Computed values

- rupture of the silicon–carbon bond of the low-k organosilicate model compound SiF3-CH3 by the OH⁻ anion in an aqueous medium, no further explicit waters, etchant at 1 mol/L, associative path: ωB97M-V/SMD//B3LYP-D4 (remark: this method missed its lab check; with so few waters the separated reactants lie too high, so the etchant seems too reactive) electronic energy of the pre-reaction complex with respect to the separated reactants -5.4 kJ/mol, ΔE‡_el (separated reactants → TS1, Si-O bond formation) -3.9 kJ/mol, electronic energy ΔE of the addition intermediate referenced to the free reactants -142.5 kJ/mol, electronic energy ΔEel of the second TS (H transfer with rupture of the Si–C bond) referenced to the infinitely separated reactants 24.3 kJ/mol, electronic energy of the post-reactive complex measured from the reactants at infinite separation -187.5 kJ/mol